Simulation summary

Compound, Symmetry, Method, Result
MnLiFr2H6, "P-3m1, no. 164", r2SCAN with spin–orbit coupling, m_orb(Mn) for M ∥ [0.03 0.06 1] -0.021 μB; local orbital moment on Mn for spin quantisation along the a axis 0.003 μB
CuPtPdNi, "P4mm, no. 99", r2SCAN with spin–orbit coupling, local orbital moment on Pt for spin quantisation along the a axis 0.099 μB; local orbital moment on Cu for spin quantisation along the a axis -0.005 μB